Simulation summary

LiCu$_{6}$ (R$\bar{3}$, No. 148) | r²SCAN | volume: 11.5 Å³ per atom
α-FeSO$_{4}$ | HSE06 | free path beyond which half of the heat is carried at 300 K by the Boltzmann equation in HSE06: 10.0 nm | share of the heat-carrying phonons' scattering that is by four-phonon collisions at 300 K by the Boltzmann equation in HSE06: 12.8 %
MgPt$_{3}$O$_{6}$ (Cmmm, No. 65) | r²SCAN | lattice thermal conductivity along a at 300 K by the Boltzmann equation in r2SCAN: 29.91 W/(m K) | lattice thermal conductivity along b at 300 K by the Boltzmann equation in r2SCAN: 22.48 W/(m K) | lattice thermal conductivity along c at 300 K by the Boltzmann equation in r2SCAN: 38.53 W/(m K) | free path beyond which half of the heat is carried at 300 K by the Boltzmann equation in r2SCAN: 111.6 nm | mean lattice thermal conductivity with one isotope of each element at 300 K by the Boltzmann equation in r2SCAN: 30.69 W/(m K) | share of the heat-carrying phonons' scattering that is by four-phonon collisions at 300 K by the Boltzmann equation in r2SCAN: 7.4 %
Ba$_{4}$Nb$_{2}$WO$_{12}$ (R3m, No. 160) | r²SCAN | magnetic moment: 0.00 μB per atom
Zn$_{3}$Al$_{2}$S$_{6}$(11$\bar{2}$3) slab (R3, No. 146) | r²SCAN | surface energy: 0.63 J/m²
hexagonal FeInO$_{3}$ (P6$_{3}$/mmc, No. 194) | r²SCAN, Reuss's bound at 300 K | Reuss bulk modulus at 300 K by r2SCAN: 180.0 GPa
MgMoN2 (P63/mmc), temperature: 300, grain: 20, mass of: Mg, mass: 47.9 | Boltzmann equation in r²SCAN, with Mg's mass set to 47.9 | mean lattice thermal conductivity at 300 K by the Boltzmann equation in r2SCAN, with one element's mass changed: 54.35 W/(m K) | lattice thermal conductivity in its best direction at 300 K by the Boltzmann equation in r2SCAN, with one element's mass changed: 62.20 W/(m K) | lattice thermal conductivity in its worst direction at 300 K by the Boltzmann equation in r2SCAN, with one element's mass changed: 38.63 W/(m K) | ratio of the best direction's lattice thermal conductivity to the worst's at 300 K by the Boltzmann equation in r2SCAN, with one element's mass changed: 1.61 | mean lattice thermal conductivity with one isotope of each element at 300 K by the Boltzmann equation in r2SCAN, with one element's mass changed: 75.53 W/(m K) | mean width of the phonons, as a share of their frequency, at 300 K by the Boltzmann equation in r2SCAN, with one element's mass changed: 0.34 %
Na7BiO6 (R3) | r²SCANh | magnetic moment: 0.00 μB per atom